Computed values

We ran AM05 on a Va_Pt (q = 0) center (site 1 of 3) in tetragonal Ca2Pt4Zn3Ga (P-4m2, No. 115) (supercell size: 30 atoms, reference: pure elements) (remark: doubtful: it includes the strain energy of another functional's geometry) and found that its E_form is 1.9 eV.
We ran BLYP on a neutral O interstitial in MgNb2O6 (P21/c) (36-atom cell, from the pure elements) (remark: doubtful: it includes the strain energy of another functional's geometry) and found that its E_form is 2.1 eV.
When a neutral Te interstitial in Nb2W2STe7 (P3m1) (36-atom cell, from the pure elements) is calculated with HSE06 (remark: doubtful: it includes the strain energy of another functional's geometry), the E_form is 2.0 eV.
When a neutral Sb-on-Rh antisite (5-fold site) in Ba2Rh3PdSb4 (P-4m2) (30-atom cell, from the pure elements) is calculated with r2SCAN+SOC (remark: doubtful: it includes the strain energy of another functional's geometry), the E_form is 1.1 eV.
We ran r2SCAN+SOC on a Va_C (q = 0) center in tetragonal HfZr4C4 (I4/m, No. 87) (supercell size: 36 atoms, reference: pure elements) (remark: doubtful: it includes the strain energy of another functional's geometry) and found that its E_form is 2.3 eV.
When a N_i (q = 0) center in monoclinic ordered Sc0.5In0.375Al0.125N (Pm, No. 6) (supercell size: 32 atoms, reference: pure elements) is calculated with HSE06 (remark: doubtful: it includes the strain energy of another functional's geometry), the E_form is 3.6 eV.
We ran rev-vdW-DF2 on a neutral Ca vacancy (4-fold site) in Ca3Pd2 (R-3) (30-atom cell, Ca-rich) (remark: doubtful: it includes the strain energy of another functional's geometry) and found that its E_form is 2.3 eV.
We ran PET-OMAD-S (machine-learned potential) on a neutral Ti interstitial in HfTi4N4 (I4/m) (36-atom cell, from the pure elements) and found that its E_form is 6.5 eV.
We ran HSE06 on a Va_Ti (q = 0) center in orthorhombic TiAl5 (Cmmm, No. 65) (36-atom simulation cell, Al-rich chemical potentials) (remark: doubtful: it includes the strain energy of another functional's geometry) and found that its E_form is 0.0 eV.
We ran r²SCAN on a Zn_Zr (q = 0) center in orthorhombic Zr2Zn3Al3 (Pmmm, No. 47) (supercell size: 32 atoms, reference: pure elements) and found that its E_form is 3.3 eV.
We ran PET-OMAD-S (machine-learned potential) on a Va_Ru (q = 0) center in hexagonal V2Ru3Ir3 (P-6m2, No. 187) (supercell size: 24 atoms, reference: pure elements) and found that its E_form is 2.5 eV.
When a N_i (q = 0) center in hexagonal CaPt3B (P-6m2, No. 187) (supercell size: 30 atoms, reference: pure elements) is calculated with SevenNet-0 (machine-learned potential), the E_form is 1.4 eV.
When a Va_Ni (q = 0) center (5-fold site) in tetragonal Y2Ni3ZnGa4 (P-4m2, No. 115) (supercell size: 30 atoms, reference: pure elements) is calculated with PBEsol, the E_form is 1.0 eV.
We ran PBEsol on a Va_Se (q = 0) center (next to 1 Ga and 2 In) in a sheet of ordered In0.25Ga0.75Se0.75S0.25 (supercell size: 32 atoms, reference: pure elements) and found that its E_form is 1.7 eV.
We ran HSE06 on a H_i (q = 0) center in rhombohedral CdCrF6 (R-3, No. 148) (supercell size: 32 atoms, reference: pure elements) (remark: doubtful: it includes the strain energy of another functional's geometry) and found that its E_form is -1.2 eV.
When a Va_Se (q = 0) center (next to 6 In) in triclinic In5Ga2Te5Se2 (P1, No. 1) (supercell size: 42 atoms, reference: pure elements) is calculated with PET-OMat-S (machine-learned potential), the E_form is 1.5 eV.
When a S_Sn (q = 0) center in triclinic Pb3SnS4 (P-1, No. 2) (supercell size: 32 atoms, reference: pure elements) is calculated with optB88-vdW (remark: doubtful: it includes the strain energy of another functional's geometry), the E_form is 2.3 eV.
We ran HSE06 on a Sn_Pd (q = 0) center in rhombohedral Ba2Pd6SnP (R-3m, No. 166) (supercell size: 30 atoms, reference: pure elements) (remark: doubtful: it includes the strain energy of another functional's geometry) and found that its E_form is 1.2 eV.
We ran r²SCAN on a Va_Bi (q = 0) center in rhombohedral Mg2GaBiO6 (R3, No. 146) (supercell size: 40 atoms, reference: pure elements) and found that its E_form is 9.4 eV.
We ran r²SCAN on a Va_Rh (q = 0) center (site 2 of 2) in tetragonal TaRu2RhAl2 (P4mm, No. 99) (supercell size: 48 atoms, reference: pure elements) and found that its E_form is 2.9 eV.
We ran PBEsol on a neutral Ta-on-Ti antisite in Sr3TaTi2O9 (P-3m1) (45-atom cell, from the pure elements) and found that its E_form is 1.5 eV.
When a neutral La vacancy (10-fold site) in La4B2N5 (C2/m) (33-atom cell, from the pure elements) is calculated with PBEsol, the E_form is 5.3 eV.
We ran HSE06 on a Va_S (q = 0) center (site 6 of 6) in orthorhombic Mg3Pb5S8 (Amm2, No. 38) (supercell size: 32 atoms, reference: pure elements) (remark: doubtful: it includes the strain energy of another functional's geometry) and found that its E_form is 2.5 eV.
When a Va_Mg (q = 0) center (site 1 of 2) in monoclinic ordered Mg0.25Zn0.75S0.875Se0.125 (Cm, No. 8) (supercell size: 32 atoms, reference: pure elements) is calculated with r2SCAN+rVV10 (remark: doubtful: it includes the strain energy of another functional's geometry), the E_form is 6.0 eV.
When a S_Te (q = 0) center in a sheet of Bi2STeI2 (supercell size: 36 atoms, reference: pure elements) is calculated with r²SCAN, the E_form is -0.3 eV.
We ran MACE-MPA-0+D3(BJ) (machine-learned potential) on a neutral S-on-Ni antisite (site 2 of 2) in Rb2Ni3S4 (Fmmm) (36-atom cell, from the pure elements) and found that its E_form is 1.5 eV.
We ran r²SCAN on a Va_Si (q = 0) center in orthorhombic Ti3VSi2Ge2 (Pmmm, No. 47) (supercell size: 32 atoms, reference: pure elements) and found that its E_form is 1.8 eV.
We ran HSE06 on a neutral Nb-on-Hf antisite (site 1 of 2) in TiHf2NbO8 (Cmm2) (24-atom cell, from the pure elements) (remark: doubtful: it includes the strain energy of another functional's geometry) and found that its E_form is 3.0 eV.
When a N_i (q = 0) center in monoclinic Hf3CuZn8 (Cm, No. 8) (supercell size: 36 atoms, reference: pure elements) is calculated with r2SCAN+SOC (remark: doubtful: it includes the strain energy of another functional's geometry), the E_form is -0.9 eV.
We ran HSE06 on a Va_Te (q = 0) center in tetragonal Pd4Ag3Te (I4/mmm, No. 139) (supercell size: 32 atoms, reference: pure elements) (remark: doubtful: it includes the strain energy of another functional's geometry) and found that its E_form is 2.1 eV.
When a K_i (q = 0) center in rhombohedral K8Na3Tl13 (R-3m, No. 166) (supercell size: 24 atoms, reference: pure elements) is calculated with r²SCAN, the E_form is 0.9 eV.
We ran HSE06 on an O_i (q = 0) center in Engel's salt (KMgH9C2O10) (supercell size: 46 atoms, reference: pure elements) (remark: doubtful: it includes the strain energy of another functional's geometry) and found that its E_form is 3.2 eV.